DFT results

Formula; Method; Nearest-neighbour distance to Rh at the preferred adsorption site [Å]; Height above the topmost atom of the clean surface at the most stable adsorption site [Å]; Bader charge in the most favourable adsorption site [e]; Adatom local spin magnetic moment, magnitude, by Hirshfeld analysis at the energetically most favorable site [μB]; ΔE(hcp − fcc) [eV]
Cu monomer on Rh(111); GGA-PBEsol; 2.47; 1.91; 0.18; 0.00; 0.027